First-principles data

| Compound | Space group | Case | Method | Result |
|---|---|---|---|---|
| Ti3Mo2Si3C8 | P3m1 | - | r2SCAN meta-GGA | lattice parameter a 3.178 angstrom; cell parameter along the c axis 21.96 angstrom; volumetric mass density 4.461 g/cm³; ⟨d_NN⟩ 1.947 angstrom |
| Al2BPAs2 | P3m1 | biaxially strained by -1% in the (0001) plane | r2SCAN meta-GGA | lattice parameter a 3.720 angstrom; cell parameter along the c axis 9.423 angstrom; volumetric mass density 3.610 g/cm³; ⟨d_NN⟩ 2.245 angstrom; shortest Al–X distance (X in the first shell) 2.359 angstrom; d_max from Al to its first coordination shell 2.423 angstrom |